## orthorhombic VRaSe₃ [#36]
HSE06 results
calculated minimum direct band gap: 0.50 eV
calculated band-gap energy (incl. SOC): 0.35 eV